Computed values

SrH4As2O8 in P-1; DFT-PBEsol; CBM effective mass: 0.52 m₀
HAlO2 in Pmn21; DFT (LDA); CBM effective mass: 0.41 m₀
AlB2N3 in Fmm2; DFT-PBE; CBM effective mass: 0.49 m₀
ordered InCl0.75Br0.25 in P4/mmm, at 3 GPa; optB88-vdW (remark: doubtful); CBM effective mass: 0.15 m₀
ZnO in F-43m, +1.5% biaxial strain in the (111) plane; DFT-r2SCAN; CBM effective mass: 0.18 m₀; vs experiment: unstrained ZnO (P63mc): electron mass 0.26 m_e (average over directions if wurtzite)
Pb2ZrSnO6 in P4/mmm; DFT-PBEsol; CBM effective mass: 0.28 m₀
cubic K2SnBr6 in Fm-3m; GLLB-SC; CBM effective mass: 0.38 m₀
RbO4Cl in F-43m, +1.2% biaxial strain in the (001) plane; DFT-PBE; CBM effective mass: 0.59 m₀
Se in P3121, +2% uniaxial strain along [11-20]; DFT-PBE; CBM effective mass: 0.11 m₀
MgZn6Se7 in R3m; PBE+D3(BJ); CBM effective mass: 0.11 m₀
BaO in P4/nmm; DFT-PBEsol; CBM effective mass: 0.41 m₀; vs experiment: BaO (phase not stated): electron mass 0.59 m_e (600 K, Hall mobility)
NaLaHf2O6 in P4/mmm; DFT-r2SCAN (remark: doubtful); CBM effective mass: 1.28 m₀
Cd2Zn6SeS5Te2 in Cmm2, -1% biaxial strain in the (001) plane; DFT-PBE; CBM effective mass: 0.11 m₀
PbSO4 in Pmn21, on the lattice of CdSO4; DFT-PBEsol; CBM effective mass: 0.59 m₀
ScSb3Se3Te3 in Cm; optB88-vdW; CBM effective mass: 0.23 m₀
CdInAlS4, sheet; TPSS; CBM effective mass: 0.23 m₀